Calculated properties

* low-density a-InGaZnO4 (ρ = 5.53 g/cm³), In atom (neighbours O at 2.06, 2.11, 2.17 and 2.18 Å; nearest metal Ga at 3.01 Å; 1.95 Å from the defect) at an O vacancy (charge +1; the missing O was bonded to 3 In; nearest metals In at 1.9 Å, In at 2.0 Å, In at 2.6 Å, Ga at 2.9 Å and In at 3.1 Å): HSE06 on r2SCAN geometries (remark: not checked against measurements; a learned potential made the glass; this method's Ga and In couplings were 30 to 70% too small in two measured radicals; the isotropic part lacks core polarization; this form is never the stable one in HSE06) isotropic hyperfine constant A_iso of ¹¹⁵In 1535 MHz, smallest-magnitude principal value of the ¹¹⁵In hyperfine tensor 1471 MHz, ¹¹⁵In hyperfine interaction along the principal axis of second-strongest coupling 1476 MHz, principal ¹¹⁵In hyperfine coupling constant of greatest magnitude 1657 MHz